At the ωB97M-V/C-PCM//B3LYP-D4 level, H$_{3}$PO$_{4}$-mediated Si–O bond hydrolysis in Si(OH)$_{3}$–OSiH$_{3}$ (SiO$_{2}$ cluster model) in water (3 added explicit waters, c(etchant) = 1 mol/L, along the associative path) (remark: this method missed its lab check) shows a ΔG of the product complex vs. separated reactants (25 °C) of 22.7 kJ/mol. At the r2SCAN-D4/SMD//B3LYP-D4 level, Ge-H bond breaking in Ge(OH)$_{3}$-H (etch species: OH⁻, solvent: water) (3 added explicit waters, c(etchant) = 1 mol/L, along the associative path) (remark: this method missed its lab check) shows a ΔG of the product complex vs. separated reactants (25 °C) of -23.6 kJ/mol. According to LC-ωPBE-D3(BJ)/SMD//B3LYP-D4, the wet-etch step in which aqueous OH⁻ cleaves the Si-Si bond of SiH$_{2}$-SiH$_{2}$ in the SiH$_{2}$(SiH$_{2}$)$_{5}$ ring representing amorphous silicon (3 added explicit waters, c(etchant) = 1 mol/L, along the associative path) (remark: this method missed its lab check) has a ΔG of the product complex vs. separated reactants (25 °C) of -42.0 kJ/mol. At the ωB97M-V/SMD//B3LYP-D4 level, the aqueous cleavage of the Si-N bond of Si(OSiH3)2(NH2)-NHSiH3 (a cluster model of silicon oxynitride) by H3PO4 (3 further explicit waters, etchant at 1 mol/L, associative path) (remark: this method missed its lab check) shows a ΔG of the product complex vs. separated reactants (25 °C) of -28.7 kJ/mol. According to r2SCAN-D4/SMD//B3LYP-D4, the aqueous oxidation of the Ga-As bond of Ga(OH)2(H2O)-AsH2 (a cluster model of GaAs) by H2O2 (4 further explicit waters, etchant at 1 mol/L, multistep oxidation) (remark: this method missed its lab check; includes the metal's uptake of water; the metal may hold too few waters) has a ΔG of the product complex vs. separated reactants (25 °C) of -323.2 kJ/mol. At the LC-ωPBE-D3(BJ)/SMD//B3LYP-D4 level, the breaking of the Y-O bond in a cluster model of Y$_{2}$O$_{3}$, Y(OH)$_{2}$(H$_{2}$O)-OY(OH)$_{2}$(H$_{2}$O), on reaction with HF$_{2}$⁻ in the aqueous phase (3 added explicit waters, c(etchant) = 1 mol/L, via initial addition of the new group to the metal) (remark: this method missed its lab check; includes the metal's uptake of water; the metal may hold too few waters; forms with a further bridge, which can be much lower, were left out) shows a ΔG of the product complex vs. separated reactants (25 °C) of -85.4 kJ/mol. At the PBE0-D3(BJ)/SMD//B3LYP-D4 level, the aqueous cleavage of the Si-O bond of SiF2-O in the ring SiF2O(SiH2O)3 (a cluster model of SiO2) by water (model with 3 extra explicit waters, reacting associatively in pure water) (remark: this method missed its lab check) shows a ΔG of the product complex vs. separated reactants (25 °C) of 20.1 kJ/mol. According to r2SCAN-D4/SMD//B3LYP-D4, the aqueous cleavage of the Si-Si bond of Si(SiH3)(CH3)(OH)-SiH3 (a cluster model of silicon with carbon) by F⁻ (3 added explicit waters, c(etchant) = 1 mol/L, along the associative path) (remark: this method missed its lab check) has a ΔG of the product complex vs. separated reactants (25 °C) of -62.9 kJ/mol.